crystal & space group & system & method & remark & result & lab value \\
\hline
SnP3 & R-3m, #166 & neutral tin vacancy, 32-atom cell, Sn-rich growth conditions & DFT (PBEsol) & - & ΔEf 1.2 eV & - \\
Al2CuIr & P4/mmm, #123 & - & DFT (PBEsol) & - & DOS within ~0.2 eV of EF 0.266 states/eV per atom; Fermi velocity averaged over the Fermi surface 7.158 10⁵ m/s & - \\
InSc3YN5 & R3m, #160 & sulfur replacing nitrogen (site 5 of 5), on 1 of 20 sublattice sites & DFT (PBE) & doubtful & substitution energy E_sub 0.5 eV & - \\
WMoTe4 & Pmn21 & sheet, 4 layers & r2SCAN+rVV10 & - & cleavage energy 0.3 J m⁻² & - \\
AuCu3-type In3Y & Pm-3m, #221 & (111) surface, 10.5 Å thick & r2SCAN meta-GGA & - & average nearest-neighbour interatomic distance 3.200 angstrom; vertical distance between the film's topmost and bottommost nuclei 8.336 angstrom; minimum distance between any two atoms 3.175 angstrom & - \\
In8RuP6As3 & Cm & middle pair & DFT (PBEsol) & - & length of lattice vector a 15.41 angstrom; lattice parameter b 12.45 angstrom; cell length c 9.898 angstrom; shortest Ru···Ru pair distance d_min 5.912 angstrom & - \\
In2AsP & P3m1 & (11-20) surface, 4.2 Å film & PBE0@PBE & - & calculated smallest direct gap 3.251 eV & - \\
GaInSc2O6 & R3, #146 & - & DFT (PBEsol) & - & bulk modulus 185 GPa & - \\
TiHfN & Pmn21, #31 & - & DFT (PBEsol) & - & DOS within ~0.4 eV of EF 0.500 states/eV per atom & - \\
α-Sn & Fd-3m & (110) surface, 4.7 Å film, hydrogen-capped & DFT-LDA & - & VBM depth below vacuum 5.0 eV & - \\
cassiterite (SnO2) & - & (001) surface, 8.1 Å thick & optB86b-vdW & - & calculated smallest direct gap 0.426 eV & bulk SnO2 (P42/mnm): band gap = 3.6 eV (bulk) \\
Ba4Y2ScInSe10 & Cm & - & PET-MAD-S 1.6 (machine-learned potential) & - & E_form -2.1 eV/atom & - \\